aqueous species Sn(HPO₄)(OH)₃(H₂O)₂⁻, octahedral, singlet, ligand bound by 1 phosphoryl O, protonated at phosphoryl O; ligand, in any protonation state: phosphate; B3LYP-D4/C-PCM with 12 explicit outer waters; mean bond length from Sn to the ligand's phosphoryl O: 2.063 Å; mean bond length from Sn to hydroxide: 2.039 Å; mean bond length from Sn to water: 2.195 Å; number of hydrogen bonds donated to the outer waters: 5; number of hydrogen bonds accepted from the outer waters: 8